{"compound": "initially bare diamond(100), with symmetric dimers (2×1), then modified (added F: 4.0 per nm²)", "system": "recoil ejection of F from the surface, kick along the outward normal to the F atom, which has 1 F-C bond to the surface and is outermost, 1.01 nm² cell at 0 K", "method": "r2SCAN", "remark": "Bader's method divides the host's own bonds unreliably", "average net atomic charge (Bader) per C atom bonded to it before the recoil is applied [e]": 0.59}